| crystal | space group | system | theory | remark | result |
|---|---|---|---|---|---|
| ordered Mg₀.₆Zn₀.₄O | #12 | - | GGA-PBE | - | average electron effective mass 0.29 m₀ |
| TaWSi₄ | #65 | (100) facet, 4.6 Å film | vdW-DF-C09 | doubtful: it includes the strain energy of another functional's geometry | surface energy 2.6 J/m^2 |
| ferroelectric LiNbO3 | R3c | (11-20) surface, 7.7 Å film | HSE06@PBE | - | IP 8.3 eV |
| Ba₂HfZrO₆ | #123 | neutral lithium interstitial, 30-atom cell | GGA-PBEsol | - | maximum atomic displacement in the host lattice 0.394 Å |